Compound  Symmetry  System  Theory  net spin moment [μ_B/atom]
Cr1 F6 Zn1  R-3  +2.4% uniaxial deformation along [0001], cell otherwise fixed  GGA-PBEsol  0.2